Calculated properties

We ran PBE0-D3(BJ)/SMD//B3LYP-D4 on hydrolysis of the Si–O bond in Si(OH)₃-OHf(OH)₃ (hafnium silicate cluster model) by water in aqueous solution (3 further explicit waters, in pure water, associative path) (remark: this method missed its lab check; the change with temperature is unreliable; the metal has fewer neighbors than in many solids, so may react far more easily than its film; the metal may hold too few waters; forms with a further bridge, which can be much lower, were left out) and found that its log10 of the Eyring rate per bond in s⁻¹ (80 °C, in pure water) is 1.3 and its log10 of the Eyring rate per bond in s⁻¹ (160 °C, in pure water) is 3.2.
When the aqueous cleavage of the Si-N bond of Si(NH2)3-NH2 (a cluster model of silicon nitride) by HF with HCl (3 further explicit waters, etchant at 1 mol/L, its parts already together, associative path) is calculated with LC-ωPBE-D3(BJ)/SMD//B3LYP-D4 (remark: this method missed its lab check; the change with temperature is unreliable; ωB97M-V's Si-N barriers are far below those from measured etch rates), the log10 of the Eyring rate per bond in s⁻¹ (80 °C, 1 mol/L of preassociated etchant) is 6.5.
When the aqueous cleavage of the Si-O bond of Si(CH3)3-OSi(OH)3 (a cluster model of a silylated oxide or low-k film) by HF2⁻ with NH4⁺ (3 further explicit waters, etchant at 1 mol/L, its parts already together, direct path with no adduct) is calculated with ωB97M-V/C-PCM//B3LYP-D4 (remark: this method missed its lab check; the change with temperature is unreliable), the log10 of the Eyring rate per bond in s⁻¹ (80 °C, 1 mol/L of preassociated etchant) is -1.7.
When the aqueous cleavage of the Si-O bond of Si(OSi(OH)3)2(OH)-OSi(OH)3 (a cluster model of SiO2) by HF (3 further explicit waters, etchant at 1 mol/L, associative path) is calculated with r²SCAN-D4/SMD//B3LYP-D4 (remark: this method missed its lab check; the change with temperature is unreliable), the log10 of the Eyring rate per bond in s⁻¹ (80 °C, 1 mol/L of etchant) is 3.2.
We ran ωB97M-V/C-PCM//B3LYP-D4 on Si–O bond cleavage in SiF₃-OPO(OH)₂ (a cluster model of phosphosilicate glass) by HF₂⁻ in aqueous solution (3 further explicit waters, etchant at 1 mol/L, associative path) (remark: this method missed its lab check; the change with temperature is unreliable) and found that its log10 of the Eyring rate per bond in s⁻¹ (80 °C, 1 mol/L of etchant) is 7.8.
We ran r²SCAN-D4/SMD//B3LYP-D4 on Si-N bond breaking by acid hydrolysis (H₃O⁺ in water, Si3N4 cluster model Si(NHSiH₃)₂(NH₂)-NH₂) (3 further explicit waters, etchant at 1 mol/L, associative path) (remark: this method missed its lab check; the change with temperature is unreliable; the vibrations don't confirm a saddle; ωB97M-V's Si-N barriers are far below those from measured etch rates) and found that its log10 of the Eyring rate per bond in s⁻¹ (80 °C, 1 mol/L of etchant) is 9.0 and its log10 of the Eyring rate per bond in s⁻¹ (160 °C, 1 mol/L of etchant) is 8.9.
We ran LC-ωPBE-D3(BJ)/SMD//B3LYP-D4 on the aqueous cleavage of the Si-O bond of Si(OH)-O at a corner of the cube Si8O12, whose other corners bear H (a cluster model of SiO2) by OH⁻ (3 further explicit waters, etchant at 1 mol/L, associative path) (remark: this method missed its lab check; the change with temperature is unreliable) and found that its log10 of the Eyring rate per bond in s⁻¹ (80 °C, 1 mol/L of etchant) is 2.0.
When F⁻-assisted Si–Ge bond oxidation by H₂O₂ in water for the Si(GeH₃)(OH)₂-GeH₃ cluster model of SiGe (3 further explicit waters, etchant at 1 mol/L, its parts already together, multistep oxidation) is calculated with ωB97M-V/C-PCM//B3LYP-D4 (remark: this method missed its lab check; the change with temperature is unreliable; ωB97M-V's barriers for Ge and SiGe are far above those from measured etch rates), the log10 of the Eyring rate per bond in s⁻¹ (80 °C, 1 mol/L of preassociated etchant) is 5.2.
When Ti–N bond scission in Ti(OH)₃-NH₂ (oxidized Ti nitride surface cluster) by aqueous HF in the presence of H₃O⁺ (3 further explicit waters, etchant at 1 mol/L, its parts already together, a path on which the metal first binds the new group) is calculated with ωB97M-V/C-PCM//B3LYP-D4 (remark: this method missed its lab check; the change with temperature is unreliable; the metal has fewer neighbors than in many solids, so may react far more easily than its film; the metal may hold too few waters; ωB97M-V's barriers on metals are below measured ones), the log10 of the Eyring rate per bond in s⁻¹ (80 °C, 1 mol/L of preassociated etchant) is 6.1.
When OH⁻-induced splitting of the B–O bond in the borosilicate glass model B(OH)F-OSi(OH)₃ under aqueous conditions (3 further explicit waters, etchant at 1 mol/L, associative path) is calculated with ωB97M-V/C-PCM//B3LYP-D4 (remark: this method missed its lab check; the change with temperature is unreliable), the log10 of the Eyring rate per bond in s⁻¹ (80 °C, 1 mol/L of etchant) is 3.3.
When the aqueous cleavage of the Si-O bond of SiH2(SiH3)-OH (a cluster model of silicon) by HF with H3O⁺ (3 further explicit waters, etchant at 1 mol/L, its parts already together, associative path) is calculated with r²SCAN-D4/SMD//B3LYP-D4 (remark: this method missed its lab check; the change with temperature is unreliable), the log10 of the Eyring rate per bond in s⁻¹ (80 °C, 1 mol/L of preassociated etchant) is 4.8.
When Nb–O bond scission in NbO(OH)₂-ONbO(OH)₂, a molecular model of Nb₂O₅, via acidic hydrolysis with H₃O⁺ in water (3 further explicit waters, etchant at 1 mol/L, hydrolysis) is calculated with r²SCAN-D4/SMD//B3LYP-D4 (remark: this method missed its lab check; the change with temperature is unreliable; rough, as its top isn't a saddle; the metal has fewer neighbors than in many solids, so may react far more easily than its film; the metal may hold too few waters; ωB97M-V's barriers on metals are below measured ones; forms with a further bridge, which can be much lower, were left out), the log10 of the Eyring rate per bond in s⁻¹ (80 °C, 1 mol/L of etchant) is 5.7 and the log10 of the Eyring rate per bond in s⁻¹ (160 °C, 1 mol/L of etchant) is 5.2.
When the hydrolytic cleavage of Si(CH₃)₂(OH)-OSiH₃ (model cluster for low-k SiOCH) at its Si–O bond with the aid of H₃PO₄ in aqueous medium (3 further explicit waters, etchant at 1 mol/L, associative path) is calculated with PBE0-D3(BJ)/SMD//B3LYP-D4 (remark: this method missed its lab check; the change with temperature is unreliable), the log10 of the Eyring rate per bond in s⁻¹ (80 °C, 1 mol/L of etchant) is -3.5 and the log10 of the Eyring rate per bond in s⁻¹ (160 °C, 1 mol/L of etchant) is -2.5.
We ran PBE0-D3(BJ)/SMD//B3LYP-D4 on the aqueous cleavage of the Si-N bond of SiF3-N(SiH3)2 (a cluster model of silicon nitride) by HF with H3PO4 (3 further explicit waters, etchant at 1 mol/L, its parts already together, associative path) (remark: this method missed its lab check; the change with temperature is unreliable; ωB97M-V's Si-N barriers are far below those from measured etch rates) and found that its log10 of the Eyring rate per bond in s⁻¹ (80 °C, 1 mol/L of preassociated etchant) is 5.8 and its log10 of the Eyring rate per bond in s⁻¹ (160 °C, 1 mol/L of preassociated etchant) is 5.3.
We ran LC-ωPBE-D3(BJ)/SMD//B3LYP-D4 on the aqueous oxidation of the Si-Ge bond of Si(GeH3)2F-GeH3 (a cluster model of SiGe) by H2O2 (3 further explicit waters, etchant at 1 mol/L, multistep oxidation) (remark: this method missed its lab check; the change with temperature is unreliable; ωB97M-V's barriers for Ge and SiGe are far above those from measured etch rates) and found that its log10 of the Eyring rate per bond in s⁻¹ (80 °C, 1 mol/L of etchant) is -4.7.
When the rupture of the Si–N linkage of Si(NHSiH₃)F₂–NHSiH₃ (a molecular model of silicon nitride) by HF and H₃O⁺ acting together in water (3 further explicit waters, etchant at 1 mol/L, its parts already together, associative path) is calculated with r²SCAN-D4/SMD//B3LYP-D4 (remark: this method missed its lab check; the change with temperature is unreliable; ωB97M-V's Si-N barriers are far below those from measured etch rates), the log10 of the Eyring rate per bond in s⁻¹ (80 °C, 1 mol/L of preassociated etchant) is 5.7.